DFT results

TaW (Cmmm); PET-OMat-S (machine-learned potential); volume 17.1 Å³/atom
ScHfCo2In (No. 65); MACE-MPA-0 (machine-learned potential); volume 16.7 Å³/atom
BiSbTe3 (No. 10); PBE+D3(BJ); volume 32.5 Å³/atom
AgZn2InSe4 (Fmm2); PBE+D3; volume 25.2 Å³/atom
Sc2In2AlN5 (No. 12); DFT-PBEsol; volume 11.2 Å³/atom
Fe2CoPd (No. 123); SevenNet-l3i5 (machine-learned potential) (remark: doubtful: it relaxed to a cell whose proportions differ from the given one's by over 8%); volume 12.7 Å³/atom
InLiO (No. 123); DFT-PBE; volume 14.1 Å³/atom
cesium hydrogen selenate (No. 14); DFT-PBEsol; volume 17.5 Å³/atom